DFT results

At the PBEsol on HSE06 geometries level, the H_i–Ag_Si center in diamond cubic Si (charge +1, spin 1/2, about C1 symmetry, nucleus: Si with 4 Si at 2.35 to 2.36 Å, 3.75 Å from the atom with the most spin) (remark: the isotropic part lacks core polarization) shows an isotropic ²⁹Si hyperfine coupling a of -17.0 MHz and an axial ²⁹Si hyperfine coupling b (A∥ = a + 2b) of -4.50 MHz. According to PBEsol on HSE06 geometries, Cr_Si in α-quartz SiO2 (No. 154) (charge -1, spin 3/2, about C2 symmetry, nucleus: Si with 4 O at 1.57 to 1.63 Å, 3.2 Å from the atom with the most spin, mean of 2 alike) (remark: the isotropic part lacks core polarization) has an isotropic ²⁹Si hyperfine coupling a of -11.2 MHz and an axial ²⁹Si hyperfine coupling b (A∥ = a + 2b) of -0.71 MHz. At the r2SCAN on HSE06 geometries level, the Va_C–As_Si center in 4H-SiC (4H polytype, charge 0, spin 1/2, on the hexagonal site of Si and the quasi-cubic site of C, about Cs symmetry, nucleus: Si with 4 C at 1.88 to 1.90 Å, 3.06 Å from the atom with the most spin, mean of 2 alike) (remark: the isotropic part lacks core polarization) shows an isotropic ²⁹Si hyperfine coupling a of -29.7 MHz and an axial ²⁹Si hyperfine coupling b (A∥ = a + 2b) of -2.94 MHz. At the r2SCAN on HSE06 geometries level, the H_i–H_i center in beta-Si3N4 (No. 176) (charge -1, spin 1/2, about Cs symmetry, nucleus: Si with 4 N at 1.70 to 1.74 Å, 3.13 Å from the atom with the most spin) (remark: this charge is never the stable one; the isotropic part lacks core polarization) shows an isotropic ²⁹Si hyperfine coupling a of -121 MHz and an axial ²⁹Si hyperfine coupling b (A∥ = a + 2b) of -6.51 MHz.